Calculated properties

Q: What does r2SCAN meta-GGA give for hexagonal Co1 Cu7 (P-6m2)?
A: The E<sub>form</sub> is 0.1 eV per atom.

Q: What does SOGGA give for V4Pd5Pt3 (C2)?
A: The E<sub>form</sub> is -0.4 eV per atom.

Task: estimate the rSCAN result for cubic Cd3 Pb1 S4 (Pm-3m) (remark: doubtful: it includes the strain energy of another functional's geometry).
Answer: E<sub>form</sub> -0.7 eV per atom

Task: estimate the PET-OMat-S (machine-learned potential) result for tetragonal Ir1 Ru4 V5 (P4/mmm).
Answer: E<sub>form</sub> -0.2 eV per atom